Computed values

formula & case & theory & remark & mean nearest-neighbor distance of Sr [Å] & shortest nearest-neighbor distance of Sr [Å] & longest nearest-neighbor distance of Sr [Å] & displacement of Sr from the lattice site [Å] & mean nearest-neighbor distance of the replaced atom in the undoped host [Å] \\
\hline
R3m-phase InGaZnO4 doped on the Zn site at Sr/(Sr + Zn) = 11.1 at.% (1.4×10²¹ Sr atoms/cm³) & Ga–Zn layer-segregated crystal, periodically repeated neutral dopant, fixed undoped r2SCAN cell, mirror-only (m) site & r2SCAN & not checked against measurements; the cell's shape limits the site symmetry & 2.297 & 2.248 & 2.315 & 0.09 & 1.987 \\